Simulation summary

Formula  Symmetry  System  Method  Typical nearest-neighbor distance d(Nb–Nb) [Å]  Typical shortest Nb–Al distance for each Nb atom [Å]  Typical nearest-neighbor distance d(Al–Al) [Å]
tetragonal Al3Nb  I4/mmm  random substitution of aluminum by niobium, D022 structure, 6.2 per 100 lattice sites, or 8% of the Al sites  DFT-PBEsol  2.86  2.71  2.72